Calculated properties

Si dangling bond backed by Si_2O, with added SH, in the interface region of HfO$_{2}$ on a Si(001) substrate, 0.6 Å into the Si from interface 2, the lower (001) face of Si against HfO2 / r2SCAN (remark: one site in one model; the passivant also bonds to other atoms; this method missed its lab check) / relaxed S-H bond length, charge 0: 1.357 Å / S-H stretch harmonic vibrational frequency in the 0 charge state: 2489 cm⁻¹ / fundamental S-H stretch frequency (anharmonic), charge state 0: 2338 cm⁻¹ / harmonic S-D stretching-mode wavenumber in the 0 charge state: 1787 cm⁻¹ / anharmonic S-D stretch wavenumber at charge state 0: 1710 cm⁻¹
C dangling bond (backed by three Si, a C adatom over a second-layer C) with added SH near the interface of SiO2 on the polar faces of 4H-SiC, 0.4 Å into the amorphous SiO2 from interface 1, the Si face, (0001), of 4H-SiC against SiO2 / r2SCAN (remark: one site in one model; the passivant also bonds to other atoms; the defect moves or rebonds away from this site; this method missed its lab check) / relaxed S-H bond length, charge +1: 1.365 Å / S-H stretch harmonic vibrational frequency in the +1 charge state: 2468 cm⁻¹ / fundamental S-H stretch frequency (anharmonic), charge state +1: 2345 cm⁻¹ / harmonic S-D stretching-mode wavenumber in the +1 charge state: 1772 cm⁻¹ / anharmonic S-D stretch wavenumber at charge state +1: 1709 cm⁻¹